CoAuIn (space group Imma) / BLYP / theoretical band gap: 0.00 eV
MnIn (space group P6/mmm) / HISS / theoretical band gap: 0.00 eV
wurtzite aluminum nitride, -2.25% biaxial strain in the (11-20) plane, other dimensions held / TASK / theoretical band gap: 6.21 eV [measured: unstrained AlN (2H, P63mc): band gap 6.2 eV (direct)]
Rb2SnBrI3 (space group Immm), on the lattice of Cs2SnBrI3 / evGW@r²SCAN / theoretical band gap: 2.30 eV
MgCd4O5 (space group I4/m), +2% biaxial strain in the (100) plane / DFT (PBEsol) / theoretical band gap: 0.00 eV
Mg4GeS5 (space group I4) / DFT (PBEsol) / theoretical band gap: 1.29 eV
NbB2 (niobium diboride) (space group Pmmn) / BEEF-vdW / theoretical band gap: 0.00 eV [measured: NbB2 (phase not stated): band gap 0 eV (metallic, no gap)]
ordered Mg0.5Zn0.5Ag (space group Fm-3m) / HSE06 hybrid DFT / theoretical band gap: 0.00 eV
hexagonal Ga2S3 (space group P61) / DD-r²SCANH / theoretical band gap: 3.51 eV [measured: Ga2S3 (α, monoclinic, Cc): optical gap 3.44 eV]
Cd2SSe (space group P-4m2) / evGW@r²SCAN / theoretical band gap: 1.86 eV
CaHgNi4 (space group F-43m) / HSEsol / theoretical band gap: 0.00 eV
RbKCaSnO4 (space group P2/m) / mBEEF / theoretical band gap: 2.78 eV
AgY2ScC (space group P4/mmm) / WC / theoretical band gap: 0.00 eV
Hf2Pd3Ag (space group P4mm), -0.5% uniaxial strain along [001] / MS2 / theoretical band gap: 0.00 eV
InAsSnS (space group R3m) / HSE06 hybrid DFT / theoretical band gap: 0.00 eV
LaZnAsO (space group R-3m) / PBEsol+U / theoretical band gap: 0.89 eV [measured: LaZnAsO (phase not stated): band gap 1.5 eV (approximate)]
FeMnPt3Ni4 (space group Imm2) / HSE06 hybrid DFT / theoretical band gap: 0.00 eV